{"formula": "(101) surface of α-cristobalite SiO₂ with Si-CH₃ groups at a coverage of 4.9 nm⁻²", "case": "surface C atom (bonded to 3 H, and to W of the adsorbate; 1.2 Å above the adsorbate-free surface's top heavy atom) beside reacted WF6 (split into CH3F5W (with CH3 from the slab, with no bond to the surface) and F (on Si)), coverage = 0.61/nm2", "xc": "r2SCAN+rVV10", "remark": "other products may be lower", "distance from C to its nearest bonded H neighbour [angstrom]": 1.09, "longest C–H bond length [angstrom]": 1.10, "r(C_surf–W_ads) [angstrom]": 2.11}
{"formula": "Ru(0001) slab with an ordered (2×2) overlayer of O adatoms in threefold hcp positions (¼ monolayer)", "case": "C atom (bonded to 2 H and 2 C; one of 2 alike) of intact adsorbed tricarbonyl(1,3-cyclohexadiene)ruthenium, coverage = 0.99/nm2", "xc": "r2SCAN+rVV10", "distance from C to its nearest bonded H neighbour [angstrom]": 1.09, "longest C–H bond length [angstrom]": 1.10, "shortest C-C bond distance [angstrom]": 1.51, "max. C-C bond distance [angstrom]": 1.53, "Δz above the uppermost heavy atom of the adsorbate-free surface [angstrom]": 3.7}
{"formula": "clean Mo(110) surface", "case": "C atom (bonded to 3 H and C; one of 3 alike) of intact adsorbed GaEt3, coverage = 0.89/nm2", "xc": "r2SCAN+rVV10", "remark": "at best metastable, as a reacted form is lower", "distance from C to its nearest bonded H neighbour [angstrom]": 1.09, "longest C–H bond length [angstrom]": 1.10, "bond length d(C-C) [angstrom]": 1.53, "Δz above the uppermost heavy atom of the adsorbate-free surface [angstrom]": 3.5}